Ti4CN(100) surface (space group Cmmm, orthorhombic), 10.6 Å thick by GGA-PBE → density of states within about 0.2 eV of the Fermi energy 0.893 states/eV per atom